First-principles data

With DFT (PBE), we obtain for ScIn2GaO6 in P-6m2 (at 6 GPa) a V/N of 12 Å³/atom. Calculations on TaNbO5 in Pm (+1% uniaxial strain along [100]) with PET-MAD-S 1.6 (machine-learned potential) yield a V/N of 14 Å³/atom.